First-principles data

Within DFT (r2SCAN), the (210) surface of Al₂GeSe in No. 33 (remark: may be polar) is found to have a surface formation energy of 0.70 J/m².